Simulation summary

- clean (0001) surface of ruthenium, reaction HfCp(NMe2)3 → Hf(C5H5)(NMe2)2* + NMe2* (HfCp(NMe2)3 = (cyclopentadienyl)tris(dimethylamido)hafnium) at a full inhibitor layer of aniline (bound by aniline → C6H6N* + ½ H2; 1.9 per nm²), 1.57 nm² cell: r²SCAN+rVV10 (remark: an unconfirmed saddle) dTS(Hf–N), reacting atoms 3.27 angstrom, dTS(N–Ru), reacting atoms 2.83 angstrom